DFT results

formula  space group  system  functional  remark  result
N on O's site in amorphous InGaZnO4 (cooled at 3 K/ps)  -  at an O site originally bonded to Ga at 1.85 Å, Zn at 1.96 Å, In at 2.16 Å, In at 2.38 Å  HISS  a learned potential made the glass; not checked against measurements, and a related check on crystals missed; one site in one model  reaction energy of filling the O vacancy (negative if favourable) (from ½N2, charge 0 when empty and -1 when filled, Fermi level at the conduction band minimum) -0.95 eV; reaction energy of filling the O vacancy (negative if favourable) (from ½N2, charge +2 when empty and -1 when filled, Fermi level at the conduction band minimum) -3.20 eV
4H-SiC:N (P63mc, [N] = 1.3×10²¹ cm⁻³, 2.78% of Si sites)  -  periodic array of neutral dopants, site beside 4 C (quasi-cubic), at the undoped r2SCAN lattice, site symmetry m, no spin-orbit coupling  HSE06 on r²SCAN geometries  not checked against measurements  calculated band gap of the undoped host 3.137 eV
dissociative electron capture by gaseous BOCl$_{2}$ to give BOCl + Cl⁻  -  -  B2GP-PLYP-D3(BJ)//ωB97X-D3(BJ)  not checked against measurements  thermochemical threshold energy at 0 K -2.57 eV
the aqueous cleavage of the Si-O bond of Si(OH)2-O in the ring Si(OH)2O(Si(OH)2O)3 (a cluster model of SiO2) by F⁻  -  3 further explicit waters, etchant at 1 mol/L, associative path  ωB97M-V/SMD//B3LYP-D4  this method missed its lab check  electronic energy of the reactant complex relative to the separated reactants -99.4 kJ/mol; electronic energy of the first transition state relative to the separated reactants (Si-F forms) -73.9 kJ/mol; electronic energy of the intermediate relative to the separated reactants (adduct) -86.7 kJ/mol; electronic energy of the second transition state relative to the separated reactants (Si-O breaks) -53.3 kJ/mol; electronic energy of the product complex relative to the separated reactants -81.9 kJ/mol
InMe3 adsorbed on fluorinated monoclinic HfO2(-111), with 18.3 F per nm²  -  coverage 0.76 per nm², intact  RPBE-D3//r²SCAN+rVV10  not checked against measurements; partly dissociated, with a bond stretched by over 18%; the surface is metastable, as it has a lower form; at best metastable, as a reacted form is lower in r2SCAN+rVV10; a bond of the surface opens  adsorption energy (negative if bound) -0.44 eV
hydroxylated α-Al$_{2}$O$_{3}$(1-102) (4.1 terminal OH/nm², 4.1 bridging OH/nm²)  -  surface Al atom (bonded to 5 O; 1.8 Å below the surface's top heavy atom; one of 5 alike)  r²SCAN ΔSCF on r²SCAN+rVV10 geometries  its calibration, in a metal, may not carry over  core-level Al 2p3/2 binding energy (from the vacuum level, calibrated to one measured line) 79.44 eV
gaseous WO2F⁺  -  singlet, cation of: fluorodioxotungsten  ωB97X-D3(BJ)  -  W-O distance (center to ligand) 1.663 Å; W-F distance 1.813 Å; F-W-O angle 107 degrees; O-W-O angle 104 degrees
TiAl$_{2}$  Cmmm  Al self-interstitial ($\mathrm{Al_{i}}$), Al-Al dumbbell on Al's site, oriented about ⟨100⟩, with the a axis shorter than b  r²SCAN + dilute-defect thermodynamics with r²SCAN vibrations  not checked against measurements; uses lower magnetic states in which it wasn't relaxed  log10 of the equilibrium concentration per lattice site at 400 °C (stoichiometric crystal) -27.3; log10 of the equilibrium concentration per lattice site at 400 °C (0.2 at.% excess Al) -25.3; log10 of the equilibrium concentration per lattice site at 400 °C (0.2 at.% excess Ti) -29.2
dried non-crystalline SiO$_{2}$ with strained, surface-exposed Si and free OH at an areal density of 1.4 nm⁻²  -  N atom (in C6H16HfN2; bonded to 2 C and Hf, and to Si of the surface) of reacted Hf(NEtMe)4 (split into C6H16HfN2 (on O and Si) and 2 × C3H8N (on Si)), coverage 0.69 per nm²  r²SCAN on r²SCAN+rVV10 geometries  one small patch, and a learned potential made the glass; the surface is metastable, as it has a lower form; other products may be lower  Bader charge of N (ground state) -1.54 e; Bader charge of N (with the core hole, counting its charge) -1.34 e; adsorbate's gain of Bader electrons with the core hole (which overstates the charge transfer) 0.20
aluminum nitride (AlN)  P6$_{3}$mc  ordered B-for-Al substitution (1 per 6 Al sites), wurtzite structure, neutral Al5BN6 cell of symmetry P31m, in tension along [0001], other stresses relaxed  r2SCAN  -  distance between the B-N neighbours that the load stretches most (at 0% tensile strain) 1.598 Å; distance between the B-N neighbours that the load stretches most (at 1% tensile strain) 1.613 Å; distance between the B-N neighbours that the load stretches most (at 2.5% tensile strain) 1.640 Å; distance between the B-N neighbours that the load stretches most (at 5% tensile strain) 1.696 Å; distance between the B-N neighbours that the load stretches most (at 6.2% tensile strain) 1.746 Å; distance between the B-N neighbours that the load stretches most (at 7.5% tensile strain) 1.805 Å
TiN (100), bare  -  reaction [C6H5S]* + Ru(tmm)(CO)3 → [C6H5S]Ru(tmm)(CO)2* + CO (Ru(tmm)(CO)3 = tricarbonyl(trimethylenemethane)ruthenium) at a full inhibitor layer of benzenethiol (bound by PhSH → C6H5S* + ½ H2; 2.8 per nm²), less one molecule per cell,, 1.78 nm² cell  rev-vdW-DF2//r²SCAN+rVV10  not checked against measurements; an unconfirmed saddle  transition-state energy (relative to the separated reactants) 0.75 eV
gaseous AlMe2(NHEt)  -  -  PBE0-D3(BJ)  -  Al-C distance (centre to ligand) 1.956 Å; Al-N distance (centre to ligand) 1.776 Å; intrinsic atomic orbital charge on the central Al 1.16 e; Bader charge on the central Al 2.33 e
hydroxylated (-111) face of monoclinic-phase ZrO$_{2}$ bearing 4.5 bridging OH groups per square nanometer  -  Zr atom (in C6H18N3Zr; bonded to 3 N, and to 2 O of the surface) of the adsorbed product of the step O-H* + Zr(NMe2)4 → O-Zr(NMe2)3* + HNMe2, coverage 0.75 per nm²  r²SCAN ΔSCF on r²SCAN+rVV10 geometries  not checked against measurements; the product may have lower forms; less sure for a transition metal in a compound  core-level Zr 3d5/2 binding-energy shift (relative to Zr bonded to 4 N in gaseous Zr(NMe2)4) 0.04 eV; initial-state part of the Zr 3d5/2 shift (relative to Zr bonded to 4 N in gaseous Zr(NMe2)4) 0.91 eV; final-state (screening) part of the Zr 3d5/2 shift (relative to Zr bonded to 4 N in gaseous Zr(NMe2)4) -0.87 eV
crystalline Si$_{3}$Ge (P-4m2) with 3.8×10²⁰ cm⁻³ of Sn impurities at 3.12% Ge-site occupancy  -  ordered alloy, periodic array of neutral dopants, at the undoped r2SCAN lattice, no spin-orbit coupling  LAK on r²SCAN geometries  not checked against measurements  calculated band gap of the undoped host 0.928 eV; calculated gap between the doped cell's filled and empty bands (at the sampled k-points) 0.907 eV
interstitial hydrogen in amorphous gallium zinc oxide (Ga:Zn = 1:5)  -  mean over 19 sites with 3 Zn around the hydroxyl's O, Fermi level at the conduction band minimum, against ½H2  HSE06  a learned potential made the glass; not checked against measurements  formation energy (charge +1) -0.49 eV
silicon-I  -  Sb-N pair ($\mathrm{Sb_{Si}}$–$\mathrm{N_{i}}$), net spin 0 μB at charge +2 and 1 μB at charge +1  HISS  this method missed its lab check  transition level above valence band (+2/+1) 0.32 eV; transition level below conduction band (+2/+1) 1.11 eV
the Σ17 (410)[001] symmetric tilt grain boundary in fcc Ag  -  -  r2SCAN  -  shortest Ag-Ag distance 2.67 Å
clean (0001) facet of Ru  -  reaction Ru(tmm)(CO)3 → Ru(tmm)(CO)2* + CO* (Ru(tmm)(CO)3 = tricarbonyl(trimethylenemethane)ruthenium) at a full inhibitor layer of trichloro(propyl)silane (bound by Si(nPr)Cl3 → SiC3H7Cl* + 2 Cl*; 1.3 per nm²), less one molecule per cell,, 1.57 nm² cell, gas at 10 Pa  transition-state theory on rev-vdW-DF2//r²SCAN+rVV10  not checked against measurements; the inhibitors move aside, over an unknown barrier; the product can fall back, so it assumes a further step that takes 1 s; with estimated vibrations  log10 of the net rate per site in s⁻¹, ignoring competing reactions (150 °C) 2.3; log10 of the net rate per site in s⁻¹, ignoring competing reactions (250 °C) 1.8; log10 of the net rate per site in s⁻¹, ignoring competing reactions (350 °C) 1.5
amorphous mixed oxide of indium, gallium and zinc in the atomic proportions 10:1:1  -  O atom (bonded to 4 In at 2.09 to 2.38 Å), defect-free, quenched sample 4  LAK on r²SCAN geometries  such values missed their lab check; a learned potential made the glass  quadrupole coupling C_Q of ¹⁷O -1.31 MHz
RhSi  Pnma  Si vacancy  RPBE + transition-state theory with r²SCAN vibrations  the same calculation in r2SCAN missed its lab check on diffusion in compounds  log10 of the defect's own diffusion coefficient in cm²/s at 300 °C (along b) -9.6
otherwise H-covered Si(110)  -  reaction Br* + H* → HBr(g) (recombinative desorption) at two bonded surface atoms (Ge-Br and Ge-H), 1.25 nm² cell  HSE06-D3(BJ)//r²SCAN+rVV10  not checked against measurements  reaction energy (to the separated products) 2.40 eV; reaction energy (to the adsorbed products, before desorption) 2.00 eV; desorption energy of the gaseous product 0.40 eV
perovskite BaTiO3 with 2 La for Ba and 1 Ba vacancy in 8 formula units  -  lowest arrangement found, stress-free, space group Cm, pseudocubic axes a ≤ b ≤ c, single domain at 0 K and fixed strain  r²SCAN+rVV10 with PBEsol's Born charges and ε∞  this method missed its lab check; functionals disagree over twofold along one direction; functionals disagree on how polar it is; the cell is polar, so this may be a frozen ferroelectric's response  lowest principal static permittivity 69.7; middle principal static permittivity 146; highest principal static permittivity 211
the gas-phase dissociative electron attachment e⁻ + Si(nPr)Cl → Si(nPr) + Cl⁻  -  -  ωB97M-V//ωB97X-D3(BJ)  not checked against measurements  thermochemical threshold energy at 0 K 1.05 eV
bare W(110)  -  surface W atom (bonded to 10 W, and to Cl and Hf of the adsorbate; 0.1 Å above the adsorbate-free surface's top heavy atom; one of 3 alike) beside intact adsorbed HfCl4, coverage 0.88 per nm²  r²SCAN+rVV10  -  shortest bond length W-W 2.74 Å; longest bond length W-W 3.22 Å; bond length W-Cl (to the adsorbate) 2.51 Å; bond length W-Hf (to the adsorbate) 3.23 Å
WS$_{2}$ monolayer supported on a polar α-In$_{2}$Se$_{3}$-like Ga$_{2}$S$_{3}$ monolayer  -  2×2 on √3×√3 cells, rotated by 30°, the polar layer strained to fit, the polar layer's dipole towards WS2, which lies on its fourfold side  HSE06 on r²SCAN+rVV10 geometries  not checked against measurements  calculated band gap 2.3 eV
vapor-phase MnO(OH) splitting into neutral MnO and OH fragments  -  -  r²SCAN-D4//ωB97X-D3(BJ)  not checked against measurements  bond dissociation energy at 0 K 3.43 eV
P21/c HfO$_{2}$ with 9.38% of the cations replaced by Mg, charge-balanced by O vacancies at 4.69% site concentration  -  stress-free, one quasi-random Hf29Mg3O61 cell  r²SCAN+rVV10  -  mean Bader charge of Mg 1.77 e; mean Bader charge of Hf 2.71 e; mean Bader charge of O -1.38 e
wurtzite-phase bulk Al$_{0.75}$Y$_{0.25}$N  -  ordered alloy with zigzag chains of the rarer cation, stress-free  HSE06 on r²SCAN+rVV10 geometries  not checked against measurements  calculated band gap 4.1 eV
the aqueous oxidation of the Si-Si bond of SiH(SiH3)F-SiH3 (a cluster model of silicon) by peracetic acid  -  3 further explicit waters, etchant at 1 mol/L, multistep oxidation  LC-ωPBE-D3(BJ)/SMD//B3LYP-D4  this method missed its lab check  Gibbs energy barrier at 25 °C (largest rise from the reactants or any minimum reached first) 93.8 kJ/mol; log10 of the Eyring rate per bond in s⁻¹ (25 °C, 1 mol/L of etchant) -3.6
gas-phase reaction Al(CH3CH(CH2)CH3)Br2 → Al(CH3CHCH2)Br2 + CH3  -  -  a collision-limit estimate on r²SCAN-D4//PBE0-D3(BJ) with Lindemann falloff  not checked against measurements  log10 of an upper bound on the rate constant in s⁻¹ (300 °C, in 100 Pa of N2) -7.4
interstitial oxygen in amorphous indium gallium oxide (In:Ga = 1:1)  -  at a site where it rests at charge 0 as a peroxide ion, with O bonded to Ga at 1.91 Å, In at 2.34 Å, and O bonded to In at 2.13 Å, In at 2.28 Å  HISS  a learned potential made the glass; not checked against measurements, and a related check on crystals missed; a single hole may be bound too weakly; one site in one model; includes a lasting rearrangement of the glass  transition level below conduction band (0/-1) 1.36 eV; transition level below conduction band (-1/-2) 1.99 eV; transition level above valence band (0/-1) 2.43 eV; transition level above valence band (-1/-2) 1.80 eV
tetragonal (P42/nmc) HfO2 with Si on 12.5% of the cation sites, with the dopants filling adjacent cation planes in turn, normal to the polar phase's b axis  -  stress-free, Hf28Si4O64 cell  LDA  the same calculation in r2SCAN+rVV10 missed its lab check; the monoclinic phase is strongly distorted  energy relative to the monoclinic phase -11.0 meV per formula unit